Calculated properties

crystal, system, theory, remark, log10(k/s⁻¹) from the adsorbed state at 250 °C
"methylated amorphous SiO2 (a model of SiOCH), with 2.8 Si-CH3 and 1.4 OH per nm², carrying the product of O-H* + Ru(C6H6)(chd) → O-Ru(C6H6)(chd·H)*", "reaction Ru(C6H6)(chd·H)* + H2 → RuH(C6H6)* + chd·H2, 1.45 nm² cell, gas at 10 Pa", transition-state theory on rev-vdW-DF2//r2SCAN+rVV10, not checked against measurements; a lower path may exist; an unconfirmed saddle; one patch of a glass that a learned potential made; the saddle may be that of another motion; the slab may have a lower form; with estimated vibrations, -1.1
bare Ru(0001), "reaction Ta(NtBu)(NMe2)3 → Ta(NtBu)(NMe2)2* + NMe2* (Ta(NtBu)(NMe2)3 = (tert-butylimido)tris(dimethylamido)tantalum), 1.01 nm² cell, gas at 10 Pa", transition-state theory on rev-vdW-DF2//r2SCAN+rVV10, this method missed its lab check on sticking probabilities; crowded by its periodic images, 9.7